DFT results

| formula | system | functional | remark | result |
|---|---|---|---|---|
| amorphous SiO2 with 4.1 OH per nm² | band of the Si-O stretch of OH bonded to Si (mixed with the bend of OH bonded to Si; motion of the slab's own bonds; the higher in wavenumber of 2 such; one mode per cell) at the reacting site before the step O-H* + SiMe3(NEt2) → O-SiMe2(NEt2)* + CH4, 1.5 nm² cell | r2SCAN+rVV10 | one small patch, and a learned potential made the glass | d_avg of the bonds involved in the stretching mode 1.596 angstrom; longitudinal interatomic force constant (Cartesian IFC) of the bond 32.1 eV/Å²; contrib. of named motion to band 46 % |
| hydrogen-terminated silicon (100)-(2×1) with one hydrogen atom at each end of every dimer | band of the Ir-Si stretch of Si bonded to Ir and three Si (mixed with the motion of the slab's own bonds; one mode per cell) at the reacting site after the step Si-H* + Ir(acac)3 → Si-Ir(acac)2* + Hacac, computational cell 1.2 nm² in area | rev-vdW-DF2 | the product may have lower forms | d_avg of the bonds involved in the stretching mode 2.326 angstrom |
| β-Si3N4(0001) with 6.0 NH2 and 6.0 NH per nm² | band of the symmetric N-H stretch of weakly hydrogen-bonded NH2 bonded to Si (5 modes per cell) at the reacting site before the step N-MoF5* + N2H4 → N-MoF4(NHNH2)* + HF (earlier: MoF6 binds at N-H and loses F as HF; one surface proton had also moved), 1.5 nm² cell | rev-vdW-DF2 | - | d_avg of the bonds involved in the stretching mode 1.022 angstrom |